Calculated properties

amorphous Si₃N₄ bearing 4.3 NH₂ groups and 4.3 NH groups per square nanometer, Br atom (in Br3Hf; bonded to Hf) of reacted HfBr4 (split into Br3Hf (on N) and Br (on Si)), surface coverage 0.86 nm⁻²; r2SCAN+rVV10 (remark: one small patch, and a learned potential made the glass; the surface is metastable, as it has a lower form; other products may be lower); r(Br-Hf): 2.54 angstrom; height above the topmost non-hydrogen atom of the adsorbate-free surface: 2.3 angstrom
bare monoclinic HfO2(001), Br atom (bonded to Hf of the surface; accepting an H bond from O) of reacted HBr (split into Br (on Hf) and H (on O)), coverage 0.95 per nm²; r2SCAN+rVV10 (remark: the surface is metastable, as it has a lower form; other products may be lower); Br(adsorbate)-Hf(surface) bond distance: 2.57 angstrom; H-to-acceptor distance in the hydrogen bond received from oxygen: 2.49 angstrom; height above the topmost non-hydrogen atom of the adsorbate-free surface: 1.1 angstrom
amorphous SiO2 with 4.1 OH per nm², Br atom (bonded to Hf; accepting an H bond from O; one of 4 alike) of intact adsorbed HfBr4, coverage 0.69 per nm²; r2SCAN+rVV10 (remark: one small patch, and a learned potential made the glass; the surface is metastable, as it has a lower form); r(Br-Hf): 2.60 angstrom; H-to-acceptor distance in the hydrogen bond received from oxygen: 2.45 angstrom; height above the topmost non-hydrogen atom of the adsorbate-free surface: -0.1 angstrom
bare Cu(111), Br atom (bonded to Hf, and to Cu of the surface; one of 2 alike) of intact adsorbed HfBr4, coverage 1.14 per nm²; r2SCAN+rVV10; r(Br-Hf): 2.60 angstrom; Br(adsorbate)-Cu(surface) bond distance: 2.61 angstrom; height above the topmost non-hydrogen atom of the adsorbate-free surface: 2.7 angstrom